{"compound": "Nb2Co", "space_group": "I4/mcm", "method": "PBEsol+DMFT", "largest lasting moment of a d shell in the paramagnet [μB]": 0.098, "largest instantaneous moment of a d shell [μB]": 1.746, "mass enhancement of the quasiparticles": 1.169}
{"compound": "MgFe6As4", "space_group": "P-6m2", "method": "PBEsol+DMFT", "largest lasting moment of a d shell in the paramagnet [μB]": 0.788, "largest instantaneous moment of a d shell [μB]": 1.881, "mass enhancement of the quasiparticles": 1.856}
{"compound": "Rh4NiCu5", "space_group": "P3m1", "method": "PBEsol+DMFT", "largest lasting moment of a d shell in the paramagnet [μB]": 0.332, "largest instantaneous moment of a d shell [μB]": 1.285, "mass enhancement of the quasiparticles": 1.449}
{"compound": "Sc3Ag3VTe8", "space_group": "R-3m", "system": "under 3 GPa pressure", "method": "PBEsol+DMFT", "largest lasting moment of a d shell in the paramagnet [μB]": 2.291, "largest instantaneous moment of a d shell [μB]": 2.677}
{"compound": "BeMn3Te4", "space_group": "P-4m2", "method": "PBEsol+DMFT", "remark": "not the ground state", "largest lasting moment of a d shell in the paramagnet [μB]": 4.808, "largest instantaneous moment of a d shell [μB]": 4.828}
{"compound": "TaWMo2Co12", "space_group": "P-6m2", "system": "ε_biax = -2% in the (0001) plane", "method": "PBEsol+DMFT", "largest lasting moment of a d shell in the paramagnet [μB]": 0.239, "largest instantaneous moment of a d shell [μB]": 1.764, "mass enhancement of the quasiparticles": 1.528}
{"compound": "Ta4RuAu", "space_group": "P4/mmm", "method": "PBEsol+DMFT", "largest lasting moment of a d shell in the paramagnet [μB]": 0.000, "largest instantaneous moment of a d shell [μB]": 1.495, "mass enhancement of the quasiparticles": 1.017}
{"compound": "Ca3V2O7", "space_group": "I4/mmm", "method": "PBEsol+DMFT", "largest lasting moment of a d shell in the paramagnet [μB]": 0.431, "largest instantaneous moment of a d shell [μB]": 1.572, "mass enhancement of the quasiparticles": 1.677}
{"compound": "KAgMnCl6", "space_group": "P312", "method": "PBEsol+DMFT", "largest lasting moment of a d shell in the paramagnet [μB]": 3.237, "largest instantaneous moment of a d shell [μB]": 3.433}
{"compound": "Ba3Nb2SnO9", "space_group": "P-3m1", "system": "ε_biax = -2% in the (10-10) plane", "method": "PBEsol+DMFT", "largest lasting moment of a d shell in the paramagnet [μB]": 0.353, "largest instantaneous moment of a d shell [μB]": 1.496, "mass enhancement of the quasiparticles": 1.381}
{"compound": "CuNiSn", "space_group": "P-62m", "system": "lattice parameters set to PdNiSn values", "method": "PBEsol+DMFT", "largest lasting moment of a d shell in the paramagnet [μB]": 0.056, "largest instantaneous moment of a d shell [μB]": 0.943, "mass enhancement of the quasiparticles": 1.215}
{"compound": "SrMoS3", "space_group": "Pm-3m", "method": "PBEsol+DMFT", "largest lasting moment of a d shell in the paramagnet [μB]": 0.453, "largest instantaneous moment of a d shell [μB]": 1.851, "mass enhancement of the quasiparticles": 1.299}
{"compound": "Ti4Mo3", "space_group": "Cm", "method": "PBEsol+DMFT", "largest lasting moment of a d shell in the paramagnet [μB]": 0.173, "largest instantaneous moment of a d shell [μB]": 1.757, "mass enhancement of the quasiparticles": 1.159}
{"compound": "MnPt2Ga", "space_group": "Fm-3m", "method": "PBEsol+DMFT", "largest lasting moment of a d shell in the paramagnet [μB]": 3.867, "largest instantaneous moment of a d shell [μB]": 3.973}
{"compound": "TiVB6", "space_group": "Cm", "method": "PBEsol+DMFT", "largest lasting moment of a d shell in the paramagnet [μB]": 0.081, "largest instantaneous moment of a d shell [μB]": 1.748, "mass enhancement of the quasiparticles": 1.104}
{"compound": "Co2Cu3In5", "space_group": "P3m1", "method": "PBEsol+DMFT", "largest lasting moment of a d shell in the paramagnet [μB]": 0.647, "largest instantaneous moment of a d shell [μB]": 1.527, "mass enhancement of the quasiparticles": 2.008}
{"compound": "VSb3S8", "space_group": "R-3m", "system": "lattice parameters set to VSb3Se8 values", "method": "PBEsol+DMFT", "largest lasting moment of a d shell in the paramagnet [μB]": 1.481, "largest instantaneous moment of a d shell [μB]": 2.237}
{"compound": "Fe2InN", "space_group": "P63/mmc", "method": "PBEsol+DMFT", "largest lasting moment of a d shell in the paramagnet [μB]": 0.633, "largest instantaneous moment of a d shell [μB]": 1.913, "mass enhancement of the quasiparticles": 1.898}
{"compound": "V3Cr3Sb2", "space_group": "R32", "method": "PBEsol+DMFT", "largest lasting moment of a d shell in the paramagnet [μB]": 0.341, "largest instantaneous moment of a d shell [μB]": 2.058, "mass enhancement of the quasiparticles": 1.368}
{"compound": "Ti2Rh2CoCuAl2", "space_group": "P-4m2", "method": "PBEsol+DMFT", "largest lasting moment of a d shell in the paramagnet [μB]": 0.661, "largest instantaneous moment of a d shell [μB]": 1.571, "mass enhancement of the quasiparticles": 1.626}
{"compound": "FeCo3B4", "space_group": "Pmm2", "method": "PBEsol+DMFT", "largest lasting moment of a d shell in the paramagnet [μB]": 0.484, "largest instantaneous moment of a d shell [μB]": 1.749, "mass enhancement of the quasiparticles": 1.629}
{"compound": "IrRh4", "space_group": "I4/m", "method": "PBEsol+DMFT", "largest lasting moment of a d shell in the paramagnet [μB]": 0.114, "largest instantaneous moment of a d shell [μB]": 1.310, "mass enhancement of the quasiparticles": 1.177}
{"compound": "CrRhPtPd", "space_group": "P4mm", "system": "ε_biax = +1.5% in the (100) plane", "method": "PBEsol+DMFT", "largest lasting moment of a d shell in the paramagnet [μB]": 1.643, "largest instantaneous moment of a d shell [μB]": 2.645, "mass enhancement of the quasiparticles": 2.080}
{"compound": "Sr2Pd3Sb4", "space_group": "P-4m2", "method": "PBEsol+DMFT", "largest lasting moment of a d shell in the paramagnet [μB]": 0.019, "largest instantaneous moment of a d shell [μB]": 0.661, "mass enhancement of the quasiparticles": 1.011}